Calculations on La3FeO6 [Cmc21] with r2SCAN+U yield a 2p-projected electron count per O site in the occupied bands of 4.8 and an occupied O 2p band center relative to the valence band maximum of -1.75 eV.